Relaxed structures from a DFT study of these cases:
- an O vacancy with 2 N in place of 2 O beside it near the interface of amorphous SiO2 on amorphous InGaZnO4
- an O vacancy near the interface of amorphous SiO2 on amorphous InGaZnO4

They can include metastable forms and reference structures, such as a clean host or a free molecule. Learned potentials proposed many of the starting structures, and made any amorphous part.

A periodic cell (Ga20In20N2O147Si35Zn20, charge +2), relaxed in r2SCAN:
244
Lattice="11 0 0 0 11 0 0 0 26.3236" pbc="T T T"
O 6.825 4.549 0.026
Si 9.239 10.121 0.109
O 7.548 10.002 0.245
O 9.69 0.595 0.417
O 6.647 1.934 0.423
O 4.545 10.362 0.394
O 4.559 3.809 0.576
Zn 0.449 5.848 0.571
O 1.545 7.52 0.556
Zn 8.775 2.193 0.674
O 1.988 2.616 0.731
Ga 6.226 0.205 0.76
O 1.844 10.472 0.807
In 5.405 5.832 0.925
O 9.57 6.046 1.106
O 6.775 7.41 1.186
O 9.967 9.107 1.183
Zn 2.941 4.034 1.893
Ga 0.826 8.922 1.859
In 8.718 7.615 2.079
In 1.724 1.15 2.17
O 9.119 3.212 2.27
O 1.048 4.899 2.272
Zn 4.41 9.637 2.433
O 6.059 0.025 2.56
O 4.301 5.577 2.679
O 2.444 8.661 2.867
Ga 10.666 3.82 2.98
O 6.066 3.16 3.149
O 3.375 0.127 3.209
O 10.763 7.676 3.187
O 0.597 10.537 3.17
O 3.155 2.722 3.311
O 0.588 2.325 3.637
Zn 7.874 2.726 3.631
Zn 3.505 7.178 3.554
In 4.932 1.5 3.727
Ga 5.586 4.786 3.811
O 8.114 8.752 3.814
Zn 0.702 6.135 3.934
O 4.988 8.44 3.897
O 7.106 5.879 4.006
Zn 7.287 10.523 4.022
Ga 2.136 10.09 4.193
O 8.522 0.997 4.375
O 10.217 4.8 4.569
Zn 6.618 7.66 4.596
In 10.636 0.77 4.741
O 2.376 6.353 4.899
Ga 2.408 2.447 4.986
In 9.907 8.414 4.961
O 5.775 0.181 5.278
O 1.884 0.727 5.455
O 4.865 5.005 5.493
O 7.33 3.355 5.616
O 4.32 2.389 5.667
In 8.265 5.302 5.678
O 2.725 9.183 5.669
Zn 4.81 9.388 5.673
O 10.895 9.972 5.813
O 1.861 3.783 6.175
Ga 3.145 5.158 6.183
O 0.218 7.136 6.178
Zn 10.866 3.904 6.277
O 8.621 7.364 6.333
O 10.198 2.063 6.373
In 8.041 1.483 6.466
Ga 1.941 7.717 6.458
O 6.107 8.095 6.557
Ga 5.636 3.685 6.67
Ga 4.708 1.016 6.858
O 8.326 10.417 6.872
O 9.516 4.997 7.406
O 3.185 6.6 7.364
O 4.335 10.299 7.381
In 2.107 10.674 7.406
Ga 7.646 8.777 7.464
O 6.134 1.908 7.641
O 6.69 5.099 7.562
Zn 10.134 10.068 7.619
Zn 5.31 6.737 7.736
Ga 10.178 6.832 7.699
O 4.068 4.138 7.854
O 3.12 1.445 8.005
O 1.598 8.721 8.134
Zn 10.472 1.891 8.372
O 8.533 2.395 8.434
Ga 2.585 3.111 8.447
O 9.434 8.389 8.534
O 0.366 0.191 8.567
Ga 8.037 4.242 8.647
O 0.753 3.359 8.79
O 0.494 6.272 8.945
O 7.022 9.35 9.157
O 4.518 7.852 9.259
In 4.932 9.853 9.315
Ga 6.866 1.728 9.443
In 2.409 7.175 9.391
Zn 4.927 4.301 9.716
Ga 10.992 4.717 9.81
O 6.665 3.535 9.918
O 2.921 10.333 10.021
O 9.129 4.823 10.068
Zn 1.042 9.799 10.087
O 5.442 0.648 10.257
O 3.299 3.125 10.28
O 6.663 6.466 10.316
O 3.763 5.782 10.464
In 8.693 9.072 10.456
O 8.014 1.056 10.777
In 3.298 1.136 10.855
Ga 5.08 7.071 10.885
O 10.395 10.313 11.049
O 1.64 8.146 11.233
Ga 8.068 5.85 11.267
O 0.86 5.036 11.407
O 9.249 7.269 11.541
O 10.143 2.637 11.615
Zn 2.766 4.493 11.595
Zn 6.779 10.971 11.712
Ga 10.758 0.933 11.83
In 8.077 2.816 11.986
O 1.508 1.455 12.111
O 4.721 8.312 12.196
O 7.372 9.173 12.167
In 0.271 6.965 12.336
O 5.991 2.271 12.556
O 7.464 4.742 12.564
O 3.849 0.592 12.83
Zn 0.055 3.849 12.887
O 4.057 4.918 13.122
In 2.798 8.66 13.072
Zn 8.604 8.104 13.338
Si 5.206 1.196 13.524
O 10.387 8.688 13.517
O 10.247 5.697 13.608
O 2.092 6.669 13.567
Ga 5.883 8.979 13.566
O 6.181 10.89 13.646
O 1.856 3.934 13.811
O 10.303 0.527 13.867
In 5.851 3.984 13.866
In 2.433 1.789 14.027
O 1.516 10.063 13.962
Si 2.796 5.285 14.119
N 8.322 2.598 14.159
Si 10.962 9.957 14.332
O 7.064 7.743 14.445
N 9.786 3.374 14.541
O 4.248 8.981 14.638
O 4.609 2.191 14.652
Si 9.582 1.724 14.862
Si 9.844 5.073 15.04
O 5.971 5.392 15.255
O 3.223 5.522 15.642
O 8.544 5.843 15.597
Si 7.052 6.495 15.581
O 10.355 9.806 15.831
O 1.78 1.627 15.899
O 0.047 5.197 16.106
Si 4.143 9.519 16.193
O 5.402 10.508 16.31
O 9.713 1.237 16.367
O 2.77 10.279 16.533
O 7.882 10.516 16.758
Si 9.475 10.696 16.874
O 4.38 3.617 17.022
O 6.703 7.138 17.023
Si 2.375 0.76 17.119
Si 3.543 4.985 17.14
O 4.335 8.315 17.218
Si 6.479 0.064 17.369
O 6.266 1.675 17.421
Si 0.508 5.23 17.655
O 2.067 4.782 17.8
O 3.698 1.302 17.886
Si 4.885 2.391 17.934
Si 5.366 7.298 17.933
O 4.482 5.949 18.048
O 0.351 6.753 18.218
O 1.245 0.688 18.254
O 9.966 10.457 18.372
O 10.546 4.248 18.501
O 6.294 10.479 18.857
Si 10.948 0.486 19.167
O 10.076 1.825 19.375
O 5.174 2.927 19.431
O 5.868 7.915 19.354
O 2.392 7.875 19.514
Si 0.917 7.211 19.661
Si 10.325 3.348 19.825
Si 5.755 9.438 19.961
O 4.176 9.667 20.238
O 10.985 8.289 20.436
O 3.084 4.114 20.522
O 1.053 5.89 20.572
O 0.379 10.891 20.584
Si 4.635 3.732 20.709
O 9.062 3.897 20.69
O 0.649 3.344 20.752
Si 3.182 8.524 20.778
O 5.409 5.144 20.931
Si 1.664 4.521 21.149
Si 0.541 9.505 21.376
O 6.507 9.676 21.36
O 3.949 7.348 21.583
O 2.087 9.204 21.749
O 4.825 2.844 22.044
Si 4.998 6.23 22.061
Si 8.721 3.868 22.269
O 6.362 6.95 22.497
O 7.427 2.954 22.552
O 1.803 4.746 22.741
O 10.768 9.655 22.766
O 8.439 5.351 22.889
O 8.801 7.976 22.851
Si 6.651 10.306 22.856
O 5.982 0.765 23.001
Si 6 2.365 23.04
O 10.05 3.378 23.047
O 8.255 10.538 23.059
Si 7.785 6.79 23.202
O 4.329 5.433 23.328
Si 9.338 9.403 23.417
Si 2.86 5.042 23.913
O 6.02 9.36 23.991
O 5.668 2.897 24.541
Si 10.483 3.439 24.605
O 0.643 2.332 24.819
O 2.885 3.681 24.803
O 2.399 6.348 24.779
O 7.571 6.817 24.828
O 9.543 9.394 25.018
O 2.815 9.116 25.143
O 2.918 0.943 25.227
O 10.852 4.932 25.2
Si 2.137 2.386 25.443
O 9.066 3.199 25.4
In 6.313 8.367 25.694
In 8.686 5.278 25.771
Si 2.757 7.594 25.755
Si 3.014 10.497 25.992
Si 5.863 3.239 26.102
O 4.322 7.348 26.26

A periodic cell (Ga20In20N2O147Si35Zn20, charge +3, net moment 1 μB), relaxed in r2SCAN:
244
Lattice="11 0 0 0 11 0 0 0 26.3236" pbc="T T T"
Si 9.241 10.131 0.109
O 7.548 10.011 0.227
O 6.636 1.933 0.344
O 4.535 10.357 0.382
O 9.693 0.597 0.458
O 4.569 3.816 0.54
O 1.541 7.499 0.533
Zn 8.766 2.201 0.64
Zn 0.451 5.823 0.553
Ga 6.217 0.215 0.73
O 1.982 2.596 0.712
O 1.831 10.451 0.788
In 5.415 5.834 0.896
O 9.571 6.02 1.091
O 6.78 7.413 1.164
O 9.963 9.092 1.166
Ga 0.816 8.899 1.817
Zn 2.951 4.013 1.853
In 1.696 1.131 2.142
In 8.722 7.595 2.054
O 9.117 3.18 2.265
O 1.042 4.874 2.257
Zn 4.405 9.631 2.385
O 6.051 0.031 2.534
O 4.302 5.562 2.645
O 2.426 8.634 2.835
Ga 10.658 3.801 2.969
O 6.064 3.122 3.134
O 3.361 0.112 3.185
O 10.754 7.656 3.174
O 0.576 10.519 3.158
O 3.155 2.717 3.285
Zn 3.494 7.154 3.511
O 0.59 2.312 3.65
Zn 7.873 2.692 3.624
In 4.918 1.477 3.727
Ga 5.582 4.756 3.766
O 8.115 8.734 3.797
Zn 0.691 6.11 3.904
O 4.965 8.438 3.856
O 7.095 5.86 3.973
Zn 7.284 10.504 3.971
Ga 2.128 10.056 4.138
O 8.513 0.961 4.376
Zn 6.597 7.648 4.523
O 10.216 4.769 4.572
In 10.615 0.744 4.737
Ga 2.373 2.426 4.933
O 2.37 6.315 4.867
In 9.912 8.405 4.943
O 5.799 0.165 5.28
O 1.854 0.712 5.422
O 4.852 4.948 5.446
O 7.337 3.327 5.596
In 8.249 5.285 5.644
O 2.713 9.167 5.63
Zn 4.814 9.388 5.634
O 4.261 2.318 5.665
O 10.889 9.954 5.838
Ga 3.136 5.114 6.142
O 1.841 3.72 6.202
O 0.227 7.129 6.162
Zn 10.82 3.841 6.282
O 8.631 7.347 6.324
O 10.15 2.003 6.4
Ga 1.953 7.688 6.419
In 7.987 1.437 6.468
O 6.102 8.081 6.495
Ga 5.63 3.647 6.634
Ga 4.713 0.987 6.884
O 8.32 10.392 6.924
O 3.187 6.571 7.315
In 2.066 10.649 7.288
O 9.479 4.969 7.39
Ga 7.645 8.726 7.422
O 4.315 10.262 7.37
O 6.676 5.113 7.492
O 6.11 1.951 7.621
Zn 5.309 6.689 7.631
Zn 10.124 10.031 7.645
Ga 10.181 6.788 7.665
O 4.013 4.104 7.772
O 3.097 1.364 8.086
O 1.67 8.716 8.137
Ga 2.49 3.074 8.291
Zn 10.421 1.808 8.393
O 8.488 2.346 8.491
O 9.476 8.33 8.536
O 0.399 0.14 8.581
Ga 7.991 4.244 8.618
O 0.669 3.307 8.708
O 0.516 6.207 8.892
O 7.028 9.2 9.147
O 4.57 7.708 9.224
In 2.425 7.102 9.338
In 4.953 9.728 9.271
Ga 6.902 1.85 9.539
Zn 4.789 4.259 9.623
O 6.555 3.642 9.837
Ga 10.979 4.667 9.751
O 9.135 4.736 10.032
Zn 1.127 9.735 10.009
O 5.538 0.602 10.078
O 3.143 3.14 10.148
O 3.087 10.184 10.29
In 8.696 8.898 10.441
O 3.699 5.726 10.504
O 6.714 6.397 10.523
In 3.45 1.157 10.65
Ga 5.076 6.955 10.882
O 10.422 10.175 11.026
O 7.869 1.293 11.083
O 1.59 8.056 11.143
Ga 8.137 5.659 11.301
O 0.768 4.95 11.396
Zn 2.683 4.412 11.547
O 9.235 7.148 11.587
Zn 6.71 10.907 11.588
O 10.335 2.406 11.749
Ga 10.935 0.699 11.879
O 1.738 1.053 12.097
O 4.734 8.262 12.124
O 7.405 9.204 12.139
In 0.254 6.897 12.306
O 4.367 1.913 12.431
In 8.428 2.574 12.587
O 7.757 4.543 12.693
In 2.803 8.605 12.885
Zn 0.11 3.86 12.977
O 4.337 5.104 13.156
Zn 8.56 8.11 13.307
O 5.795 10.851 13.33
O 2.161 6.632 13.409
Ga 5.802 8.974 13.505
O 2.116 3.985 13.617
O 10.368 8.527 13.555
Si 5.274 1.344 13.687
O 10.331 5.605 13.675
In 2.559 1.891 13.793
O 6.602 2.31 13.831
In 6.076 4.331 13.918
O 10.564 0.328 13.951
Si 2.983 5.382 14.031
O 1.569 9.732 14.067
N 10.006 2.927 14.438
O 7.001 7.864 14.416
Si 0.019 9.712 14.414
O 4.192 8.951 14.575
O 4.225 1.49 14.899
Si 10.655 1.516 15.161
Si 9.864 5.394 15.206
N 9.303 3.734 15.339
O 6.308 5.484 15.492
O 1.313 1.537 15.606
O 3.287 5.667 15.571
O 8.764 6.493 15.671
Si 7.161 6.801 15.696
O 10.332 9.659 15.899
O 0.172 5.427 16.148
Si 4.078 9.546 16.101
O 5.423 10.407 16.269
O 9.831 1.117 16.447
O 2.734 10.41 16.387
O 4.466 3.74 16.79
O 7.857 10.552 16.784
Si 9.452 10.601 16.919
Si 2.208 0.812 16.966
O 6.653 7.504 17.047
Si 3.621 5.095 17.055
O 4.147 8.388 17.211
Si 6.421 0.062 17.346
O 6.107 1.658 17.323
O 3.417 1.609 17.634
O 2.17 4.844 17.747
Si 0.609 5.318 17.699
Si 4.781 2.488 17.766
Si 5.278 7.468 17.928
O 4.561 6.023 17.98
O 1.089 0.694 18.075
O 0.42 6.807 18.312
O 9.899 10.393 18.444
O 10.667 4.253 18.471
O 6.195 10.561 18.858
Si 10.893 0.48 19.143
O 5.022 3.025 19.27
O 10.065 1.841 19.358
O 5.732 8.025 19.379
O 2.418 7.896 19.646
Si 10.356 3.366 19.797
Si 0.934 7.249 19.775
Si 5.69 9.541 20.003
O 4.127 9.78 20.353
O 3.054 4.19 20.518
O 10.991 8.34 20.508
O 0.499 10.925 20.508
Si 4.605 3.797 20.623
O 9.096 3.948 20.644
O 0.661 3.334 20.747
O 1.001 5.908 20.661
O 5.376 5.213 20.863
Si 3.185 8.591 20.902
Si 1.64 4.529 21.185
Si 0.552 9.585 21.403
O 6.512 9.742 21.362
O 3.978 7.431 21.694
O 4.87 2.868 21.914
O 2.067 9.251 21.86
Si 5.01 6.252 22.057
Si 8.747 3.908 22.227
O 7.44 3.006 22.495
O 6.393 6.943 22.484
O 10.711 9.832 22.732
O 1.794 4.705 22.775
O 8.811 8.043 22.831
O 8.498 5.396 22.854
Si 6.617 10.356 22.873
O 5.953 0.819 22.987
Si 6.006 2.42 22.973
O 10.059 3.388 23.013
O 8.209 10.594 23.114
Si 7.825 6.826 23.177
O 4.341 5.404 23.294
Si 9.32 9.474 23.416
Si 2.883 5.016 23.912
O 5.969 9.396 23.987
O 5.667 2.97 24.467
Si 10.489 3.438 24.573
O 0.645 2.328 24.789
O 2.908 3.655 24.799
O 2.429 6.324 24.775
O 7.608 6.847 24.805
O 9.566 9.43 25.01
O 2.808 9.1 25.125
O 2.909 0.923 25.206
O 10.858 4.928 25.176
Si 2.135 2.368 25.421
O 9.07 3.196 25.365
In 8.697 5.281 25.736
Si 2.763 7.581 25.742
In 6.319 8.375 25.669
Si 5.863 3.255 26.041
Si 3.005 10.48 25.971
O 6.833 4.556 26.312
O 4.328 7.356 26.253

A periodic cell (Ga20In20N2O147Si35Zn20, charge +1, net moment 1 μB), relaxed in r2SCAN:
244
Lattice="11 0 0 0 11 0 0 0 26.3236" pbc="T T T"
Si 9.332 10.101 0.097
O 4.742 10.3 0.106
O 7.639 9.985 0.192
O 9.78 0.574 0.421
O 6.729 1.905 0.39
O 1.583 7.49 0.515
Zn 8.845 2.163 0.593
O 4.653 3.767 0.566
Zn 0.484 5.809 0.55
Ga 6.287 0.173 0.725
O 2.176 2.523 0.733
O 2.08 10.429 0.824
In 5.429 5.809 0.917
O 9.584 6.045 0.996
O 6.683 7.47 1.15
O 10.036 9.069 1.165
In 8.675 7.596 1.901
Ga 0.948 8.776 1.87
Zn 3.023 3.907 1.973
In 1.913 1.038 2.199
O 9.069 3.276 2.152
O 1.1 4.775 2.173
O 6.071 10.835 2.498
O 4.32 5.449 2.671
Zn 4.642 9.428 2.681
Ga 10.715 3.663 2.824
O 2.747 8.501 2.816
O 10.988 7.545 3.088
O 6.012 2.893 3.158
O 0.747 10.283 3.174
O 0.474 2.07 3.315
O 3.525 10.985 3.33
O 3.153 2.587 3.468
Zn 7.876 2.564 3.45
Zn 3.697 7.039 3.734
O 8.188 8.604 3.651
Ga 5.585 4.568 3.769
Zn 7.454 10.355 3.829
O 7.039 5.697 3.88
Zn 0.837 5.969 3.854
In 5.048 1.263 4.018
Ga 2.283 9.868 4.136
O 8.582 0.91 4.212
O 5.157 8.28 4.262
O 10.392 4.601 4.452
In 10.67 0.664 4.638
Zn 6.869 7.484 4.836
In 9.983 8.248 4.791
O 2.434 6.192 4.933
Ga 2.55 2.255 5.19
In 8.439 5.012 5.333
O 6.229 10.957 5.274
O 4.803 4.635 5.436
O 1.741 0.608 5.453
O 7.34 3.228 5.545
O 2.654 9.075 5.7
O 8.602 7.019 5.84
O 10.295 9.976 5.799
O 4.241 1.918 5.935
Zn 5.083 9.409 5.952
O 0.216 7.079 6.105
In 7.979 1.281 6.309
O 10.186 1.935 6.285
O 1.88 3.626 6.302
Zn 10.887 3.752 6.254
Ga 3.185 5.026 6.259
Ga 1.939 7.576 6.491
Ga 5.692 3.566 6.709
O 6.218 8.052 6.966
O 9.479 4.83 7.248
In 2.042 10.551 7.303
O 3.177 6.487 7.407
O 6.192 1.899 7.535
Ga 9.997 6.695 7.49
O 4.24 10.211 7.549
Ga 4.562 1.029 7.671
O 6.562 4.95 7.71
Zn 9.955 9.968 7.699
O 7.981 10.699 7.783
O 4.051 4.006 7.883
Zn 5.3 6.631 8.033
Ga 7.484 8.871 8.037
O 1.572 8.664 8.115
O 2.799 1.375 8.34
Zn 10.497 1.804 8.296
O 9.222 8.224 8.251
O 8.609 2.274 8.366
O 0.323 0.053 8.517
Ga 2.472 3.198 8.508
Ga 7.987 4.045 8.575
O 0.346 6.22 8.777
O 0.646 3.353 8.918
Ga 7.071 1.281 9.2
In 2.198 7.118 9.405
O 4.357 7.612 9.5
O 5.174 0.7 9.595
Ga 10.732 4.793 9.738
In 4.828 9.604 9.722
Zn 5.091 4.079 9.821
O 8.879 5.07 9.842
O 6.873 9.001 9.774
O 6.785 3.129 9.891
Zn 0.894 9.864 10.084
O 3.326 3.251 10.285
O 6.015 5.745 10.629
O 2.892 10.203 10.613
In 3.252 1.233 10.714
O 7.742 0.575 10.772
O 3.017 5.818 10.794
O 1.353 8.235 11.11
In 8.411 9.611 11.141
O 10.401 10.605 11.139
Ga 7.797 5.878 11.169
Ga 4.577 6.696 11.293
O 9.793 2.705 11.35
O 0.268 5.128 11.487
Zn 2.1 4.243 11.553
O 8.747 7.423 11.585
In 7.751 2.451 11.743
Ga 10.806 1.264 11.787
O 1.465 2.058 11.955
O 4.79 8.449 12.064
O 5.748 2.433 12.396
In 0.262 7.11 12.421
O 7.755 4.557 12.519
Zn 9.926 4.211 12.639
O 3.604 0.83 12.747
In 2.808 9.112 12.675
O 4.482 5.773 13.12
O 7.57 9.449 13.136
Si 4.981 1.374 13.412
O 10.315 8.927 13.374
O 2.321 4.338 13.527
O 2.171 7.045 13.487
In 5.807 4.192 13.641
Zn 8.655 7.779 13.601
Ga 5.816 8.855 13.62
O 5.733 0.02 13.789
O 10.565 0.866 13.764
N 8.268 1.718 13.828
O 9.992 6.221 13.796
O 1.539 10.241 13.817
In 2.339 2.234 13.966
Si 3.045 5.752 13.97
Si 10.986 10.182 14.14
Zn 7.561 0.03 14.257
O 6.896 7.359 14.424
O 4.492 2.481 14.501
N 10.12 3.682 14.511
O 4.193 8.962 14.594
Si 9.708 2.097 14.695
Si 9.951 5.256 15.13
O 6.211 4.942 15.436
O 3.362 5.729 15.564
O 10.353 10.094 15.65
Si 7.053 6.268 15.672
O 1.825 1.776 15.84
O 8.607 5.81 15.855
O 0.182 5.585 16.106
Si 4.099 9.526 16.13
O 9.739 1.554 16.222
O 5.412 10.444 16.343
O 7.88 10.78 16.437
O 2.772 10.374 16.453
Si 9.502 0.013 16.675
Si 2.382 0.858 17.032
O 4.311 3.676 16.967
Si 3.559 5.088 17.049
O 6.622 7.069 17.009
O 4.262 8.335 17.187
Si 6.486 0.141 17.289
O 6.22 1.735 17.327
Si 0.581 5.447 17.648
O 2.095 4.885 17.723
O 3.689 1.364 17.864
Si 4.859 2.478 17.874
Si 5.312 7.342 17.911
O 1.219 0.755 18.149
O 4.454 5.986 18.066
O 9.853 10.71 18.201
O 0.51 6.941 18.278
O 10.565 4.479 18.462
O 6.526 10.52 18.77
Si 10.903 0.639 19.05
O 10.09 2.017 19.262
O 5.877 8.002 19.292
O 5.24 3.025 19.352
O 2.561 8.024 19.571
Si 1.1 7.336 19.716
Si 10.344 3.527 19.751
Si 5.903 9.524 19.893
O 4.349 9.852 20.227
O 0.277 0.001 20.47
O 3.12 4.056 20.469
O 0.136 8.384 20.479
Si 4.695 3.811 20.645
O 1.254 5.998 20.597
O 0.667 3.467 20.667
O 9.115 4.058 20.684
O 5.345 5.289 20.849
Si 3.325 8.747 20.807
Si 1.745 4.559 21.113
Si 0.618 9.685 21.33
O 6.703 9.721 21.27
O 4.065 7.583 21.674
O 2.199 9.526 21.668
O 4.968 2.942 21.98
Si 5.04 6.345 22.041
Si 8.826 3.937 22.273
O 6.478 6.937 22.434
O 7.54 3.008 22.533
O 1.882 4.693 22.712
O 10.857 9.777 22.73
O 8.907 8.019 22.84
Si 6.763 10.339 22.785
O 6.082 0.802 22.882
Si 6.106 2.403 22.986
O 10.166 3.401 23
O 8.549 5.389 22.999
O 8.351 10.585 23.064
Si 7.864 6.857 23.218
O 4.367 5.509 23.285
Si 9.446 9.454 23.403
Si 2.921 5.04 23.886
O 6.107 9.353 23.86
O 5.759 2.882 24.502
Si 10.579 3.433 24.571
O 2.393 6.34 24.719
O 0.744 2.345 24.831
O 2.98 3.685 24.788
O 7.602 6.905 24.83
O 9.688 9.422 24.992
O 2.993 0.915 25.149
O 2.847 9.087 25.082
O 10.918 4.927 25.162
O 9.142 3.174 25.321
Si 2.253 2.367 25.437
In 8.726 5.265 25.649
In 6.226 8.443 25.649
Si 2.781 7.571 25.702
Si 3.151 10.469 25.916
Si 5.947 3.218 26.073
O 4.337 7.284 26.177
O 6.885 4.552 26.296

A periodic cell (Ga20In20N2O147Si35Zn20), relaxed in r2SCAN:
244
Lattice="11 0 0 0 11 0 0 0 26.3236" pbc="T T T"
O 6.873 4.548 0.048
Si 9.315 10.101 0.051
O 4.69 10.313 0.109
O 7.622 9.991 0.15
O 9.763 0.578 0.356
O 6.68 1.897 0.364
O 4.607 3.796 0.539
Zn 0.499 5.81 0.535
O 1.579 7.49 0.522
Zn 8.8 2.142 0.568
Ga 6.243 0.161 0.704
O 2.134 2.529 0.7
O 2.025 10.436 0.807
In 5.418 5.816 0.969
O 9.615 6.028 1.046
O 6.755 7.42 1.099
O 10.018 9.075 1.12
In 8.716 7.595 1.937
Ga 0.911 8.804 1.864
Zn 2.968 3.923 1.959
O 8.989 3.294 2.09
In 1.843 1.062 2.178
O 1.058 4.785 2.166
O 6.012 10.844 2.476
O 4.25 5.471 2.667
Zn 4.56 9.469 2.681
Ga 10.624 3.706 2.789
O 2.659 8.539 2.822
O 5.92 2.923 3.113
O 10.892 7.588 3.08
O 0.667 10.319 3.149
O 3.459 0.006 3.324
O 0.374 2.099 3.253
O 3.085 2.576 3.41
Zn 7.788 2.614 3.411
O 8.111 8.63 3.631
Zn 3.621 7.069 3.727
Ga 5.51 4.582 3.788
Zn 0.738 5.994 3.846
Zn 7.384 10.382 3.818
O 6.955 5.726 3.867
In 4.978 1.296 4.015
Ga 2.193 9.927 4.141
O 8.481 0.958 4.165
O 5.075 8.317 4.245
O 10.251 4.665 4.381
In 10.565 0.717 4.601
Zn 6.782 7.512 4.833
In 9.889 8.299 4.796
O 2.332 6.266 4.905
Ga 2.463 2.283 5.14
O 6.158 10.982 5.261
O 1.636 0.636 5.409
O 4.701 4.681 5.422
In 8.314 5.031 5.369
O 7.204 3.252 5.504
O 2.553 9.132 5.705
O 8.514 7.05 5.831
O 10.128 10.05 5.775
O 4.136 1.922 5.917
Zn 5.001 9.44 5.957
O 1.72 3.701 6.05
O 0.124 7.165 6.097
O 10.059 1.993 6.224
Zn 10.789 3.804 6.188
Ga 3.045 5.043 6.228
In 7.859 1.333 6.286
Ga 1.851 7.624 6.469
Ga 5.523 3.598 6.742
O 6.132 8.057 6.931
O 9.433 4.871 7.217
In 1.946 10.619 7.287
O 3.045 6.525 7.372
O 6.072 1.946 7.547
Ga 9.901 6.737 7.466
O 4.141 10.247 7.538
Ga 4.46 1.062 7.726
O 3.838 4.04 7.744
O 6.495 4.96 7.676
Zn 9.811 10.049 7.687
O 7.829 10.737 7.787
Ga 7.373 8.885 8.02
Zn 5.3 6.577 8.071
Zn 10.411 1.874 8.226
O 9.128 8.273 8.227
O 1.509 8.733 8.16
O 8.503 2.29 8.321
O 2.701 1.403 8.361
O 0.21 0.117 8.454
Ga 2.455 3.226 8.612
Ga 7.829 4.024 8.641
O 0.268 6.28 8.738
O 0.605 3.391 8.821
Ga 6.99 1.242 9.192
In 2.181 7.077 9.342
O 4.34 7.612 9.444
O 5.076 0.699 9.616
Ga 10.674 4.809 9.628
In 4.695 9.63 9.72
O 8.825 5.07 9.806
O 6.766 8.948 9.754
O 6.73 3.08 9.94
Zn 0.778 9.707 9.933
O 3.252 3.22 10.364
Zn 5.115 3.945 10.594
O 2.698 10.23 10.649
O 3.089 5.809 10.689
O 6.051 5.766 10.701
O 7.644 0.506 10.765
In 2.94 1.23 10.854
O 1.233 8.092 11.047
O 10.231 10.36 10.957
In 8.287 9.493 11.117
Ga 7.82 5.805 11.246
O 9.6 2.527 11.262
Ga 4.593 6.76 11.295
O 0.267 5.034 11.376
Ga 10.525 1.022 11.617
Zn 2.147 4.401 11.559
O 8.792 7.313 11.706
O 1.134 1.833 11.85
In 7.605 2.311 11.819
O 4.569 8.682 11.848
O 5.57 2.968 12.351
In 0.056 7.001 12.374
Zn 9.978 4.022 12.504
O 7.97 4.455 12.512
In 2.549 8.952 12.578
O 3.338 1.607 12.942
O 7.361 9.307 13.019
O 5.622 0.403 13.094
O 4.447 6.114 13.06
Ga 5.597 9.525 13.148
Si 4.858 1.845 13.315
O 10.275 8.805 13.308
O 2.411 4.411 13.493
O 2.026 7.064 13.516
O 10.234 0.597 13.629
Zn 8.536 7.886 13.706
O 1.454 10.225 13.746
O 10.123 5.835 13.803
In 1.633 2.456 13.941
Si 3.103 5.867 13.917
N 7.989 2.074 14.075
Si 10.902 10.06 14.084
N 10.553 3.266 14.33
In 6.744 3.894 14.253
O 4.365 9.256 14.488
Si 9.585 1.88 14.591
Zn 6.729 0.837 14.771
O 5.263 2.363 14.785
Si 10.2 4.844 15.067
O 6.401 5.624 15.141
O 3.423 5.8 15.523
O 8.28 7.55 15.479
O 10.406 9.928 15.626
O 2.164 1.672 15.725
O 8.771 4.922 15.886
Si 7.649 6.196 15.992
Si 4.519 9.643 16.044
O 9.813 1.381 16.126
O 0.398 5.242 16.058
O 5.741 10.796 16.137
O 3.197 10.336 16.651
Si 9.679 10.866 16.712
O 5.164 8.455 16.906
O 8.079 10.689 16.896
Si 2.696 0.879 16.986
O 4.731 3.928 16.958
Si 3.742 5.219 16.995
Si 6.676 0.256 17.439
O 6.534 1.876 17.436
O 7.053 6.515 17.494
Si 0.776 5.281 17.611
O 3.978 1.541 17.734
O 2.328 4.823 17.713
Si 5.125 2.647 17.847
Si 5.708 7.301 17.922
O 4.467 6.269 17.995
O 10.325 10.577 18.145
O 1.578 0.86 18.157
O 0.584 6.801 18.168
O 10.791 4.32 18.462
O 6.263 10.633 18.838
Si 0.256 0.582 19.005
O 10.318 1.877 19.254
O 6.031 8.045 19.342
O 5.358 3.099 19.381
O 2.539 7.958 19.523
Si 1.072 7.271 19.627
Si 10.505 3.393 19.751
Si 5.848 9.538 19.957
O 4.284 9.736 20.31
O 0.103 8.345 20.364
O 0.636 10.933 20.42
O 3.212 4.18 20.478
O 9.205 3.893 20.598
O 1.192 5.956 20.554
O 0.79 3.393 20.729
Si 4.765 3.826 20.675
Si 3.288 8.582 20.82
O 5.512 5.242 20.934
Si 1.796 4.577 21.117
Si 0.65 9.582 21.284
O 6.666 9.805 21.307
O 4.04 7.409 21.632
O 2.159 9.238 21.767
O 4.947 2.903 21.986
Si 5.095 6.29 22.093
Si 8.838 3.911 22.178
O 7.534 3.007 22.474
O 6.462 7.01 22.503
O 10.794 9.808 22.611
O 1.922 4.768 22.706
O 8.553 5.412 22.75
O 8.902 8.039 22.797
Si 6.738 10.368 22.839
O 6.067 0.828 22.986
Si 6.112 2.429 23.001
O 10.15 3.412 22.978
O 8.327 10.605 23.095
Si 7.907 6.834 23.165
O 4.426 5.464 23.342
Si 9.432 9.468 23.366
Si 2.954 5.028 23.907
O 6.08 9.365 23.895
O 5.789 2.974 24.494
Si 10.543 3.443 24.551
O 2.967 3.641 24.749
O 0.704 2.348 24.802
O 2.434 6.309 24.766
O 7.69 6.834 24.785
O 9.706 9.422 24.949
O 2.941 0.897 25.12
O 2.826 9.073 25.083
O 10.888 4.931 25.153
O 9.104 3.178 25.296
Si 2.212 2.35 25.411
In 6.277 8.389 25.633
In 8.715 5.241 25.743
Si 2.792 7.569 25.728
Si 3.111 10.464 25.911
Si 5.92 3.239 26.086
O 4.352 7.307 26.21
